Task: estimate the r2SCAN result for an In atom (with a share of the trapped electrons; neighbours O at 2.13, 2.20, 2.24, 2.39 and 2.42 Å; nearest metal Zn at 2.60 Å; 3.0 Å from the defect) at interstitial H (charge -1; as a hydroxyl; nearest metals Zn at 2.5 Å, Zn at 2.5 Å, Zn at 2.6 Å, Zn at 2.7 Å and In at 2.9 Å) in a-InZnO (In:Zn = 1:5) (remark: such values missed their lab check, which had only other elements; a learned potential made the glass; it may ionize in a larger cell; metals trap two of the electrons, and in HSE06 such forms are almost never as stable as charge +1; includes a lasting rearrangement of the glass).
Answer: quadrupole coupling C_Q of ¹¹⁵In -230 MHz and field-gradient asymmetry η 0.37

Q: What does HSE06 give for a Cu-on-Zr substitution (CuZr) in zircon (ZrSiO$_{4}$) (remark: less sure for a partly filled d or f shell; the host's gap may be too narrow; this method missed its lab check)?
A: The transition level above valence band (+1/-1) is 1.06 eV, the transition level below conduction band (+1/-1) is 5.40 eV, the transition level above valence band (-1/-2) is 1.46 eV, the transition level below conduction band (-1/-2) is 5.00 eV, the transition level above valence band (-2/-3) is 4.95 eV and the transition level below conduction band (-2/-3) is 1.51 eV.

Task: estimate the HSE06//r2SCAN+rVV10 result for the Al adatom on single-layer 1T-PtSe$_{2}$ (remark: the same calculation in r2SCAN+rVV10 missed its lab check on barriers; the program warned about an electronic state; may depend on the cell and k-mesh).
Answer: hopping diffusion barrier in the easiest direction 0.226 eV

Task: estimate the r2SCAN ΔSCF on r2SCAN+rVV10 geometries result for an F atom (in C5HF6O2; bonded to C, and to Hf of the surface) of reacted hexafluoroacetylacetone (enol) (split into C5HF6O2 (on Hf) and H (on O)) on fluorinated monoclinic HfO2(001), with 7.6 bridging F per nm² (coverage 0.95 per nm²) (remark: not checked against measurements; one of several forms of this termination; the surface is metastable, as it has a lower form; other products may be lower).
Answer: core-level F 1s binding-energy shift (relative to F bonded to C in gaseous Hhfac, a mean over 3 such atoms) -0.50 eV, initial-state part of the F 1s shift (relative to F bonded to C in gaseous Hhfac, a mean over 3 such atoms) 0.99 eV and final-state (screening) part of the F 1s shift (relative to F bonded to C in gaseous Hhfac, a mean over 3 such atoms) -1.49 eV